* m-hafnium oxide, C–Ta complex (C_O–Ta_Hf), charge 0, spin 1/2, on the O site with 4 Hf at a mean 2.20 Å, about C1 symmetry, nucleus: Hf with 6 O at 2.03 to 2.29 Å and 1 C at 2.25 Å, 2.25 Å from the atom with the most spin: PBEsol on HSE06 geometries (remark: hardly checked against measurements for such a metal; this charge is never the stable one; the isotropic part lacks core polarization) isotropic ¹⁷⁷Hf hyperfine coupling a 30.7 MHz, axial ¹⁷⁷Hf hyperfine coupling b (A∥ = a + 2b) 4.83 MHz